Simulation summary

CoNi3Ge2Si2 [No. 6], +1.2% biaxial strain in the (001) plane by GGA-PBEsol → density of states within about 0.2 eV of the Fermi energy 0.289 states/eV per atom, elastic strain energy 3.048 meV/atom, direction-averaged in-plane stress σip (positive for tension) 3.283 GPa
WSSe [P-6m2] by r2SCAN+rVV10+SOC → cell volume per atom 19 Å^3/atom